DFT results

Ni2Cu intermetallic in P-3m1 by LDA → net magnetization 0.3 μB per atom
Ir3Te4Se4 in P-1 by r²SCAN → electronic DOS in a window of about ±0.4 eV centered on the Fermi energy 0.315 states/eV per atom
WSe2 in P63/mmc, neutral Se-on-W antisite, under -1.2% of biaxial strain in the (0001) plane, 24-atom cell by LDA (remark: doubtful) → total magnetic moment per cell 0.003 μ_B
CoP in Pnma, (001) surface, 8.2 Å film by revPBE → electronic DOS in a window of about ±0.2 eV centered on the Fermi energy 0.355 states/eV per atom
orthorhombic strontium stannate(001) slab in Pnma, 5.8 Å film by CHGNet 0.3.0 (machine-learned potential) → surface energy γ 0.8 J/m²
fluorite-type CoSi2 in Fm-3m, Mn substituting for Co, 1 in 8 by MACE-MPA-0 (machine-learned potential) → substitutional energy 0.9 eV
RhPd intermetallic in P4/mmm, (110)-oriented surface, 5.8 Å film by PBE (remark: doubtful: it includes the strain energy of another functional's geometry) → surface energy γ 2.0 J/m²
yttrium thallium bromide (YTlBr4) in Cmmm, (010)-oriented surface, 10.5 Å film by HSE06@PBE → electron affinity (EA) 2.9 eV